Within PBEsol, ZnCu<sub>2</sub>GeTeSe<sub>3</sub> (Cm, monoclinic) is found to have a computed energy gap of 0.00 eV.
Within rVV10, C<sub>2</sub>FNO (P-1, triclinic) (remark: doubtful) is found to have an electron effective mass m* of 4.13 m0.
Li<sub>2</sub>InGaSe<sub>2</sub>Te<sub>2</sub> (C2, monoclinic) was studied in HSE06, where its computed smallest valence-to-conduction band gap at the same k-point equals 2.531 eV.
Within LDA, Ru<sub>2</sub>Cu (P-6m2, hexagonal) is found to have a density of states within about 0.2 eV of the Fermi energy of 0.884 states/eV per atom and a maximum local spin moment of 0.000 μB.
Within r2SCAN, BaPtAuGe2 (I-4m2) is found to have a density of states within about 0.2 eV of the Fermi energy of 0.530 states/eV per atom.
Within mBEEF, spinel GeSi<sub>2</sub>N<sub>4</sub> (at a pressure of 7.5 GPa) is found to have a mean atomic volume of 8.5 A^3/atom.
Fr<sub>3</sub>LuF<sub>6</sub> (I4/m, tetragonal) was studied in r²SCAN+D3(BJ), where its mean clamped-ion dielectric constant equals 2.303, its long-wavelength refractive index n<sub>∞</sub> averaged over polarisation directions equals 1.518 and its birefringence Δn (n<sub>e</sub> − n<sub>o</sub>) equals 0.011.
Within r2SCAN, Cu<sub>2</sub>ZrP<sub>2</sub> (P-3m1, trigonal) ([0001] axis strained uniaxially by +4.5%) is found to have an a-axis lattice constant of 3.760 Å, a lattice parameter c of 6.435 Å, a density of 5.906 g/cm³, a nearest-neighbor distance averaged over all atoms of 2.379 Å, a minimum first-shell coordination distance d<sub>min</sub> of P of 2.298 Å and a longest center-to-vertex distance in the P coordination polyhedron of 2.704 Å.